Computed values

[LDA] Zr₃Ir₂NiZnAl₂ [Cm], Hf_Zr (site 1 of 2), 1 in 9 (remark: doubtful: it includes the strain energy of another functional's geometry): substitution energy = -0.04 eV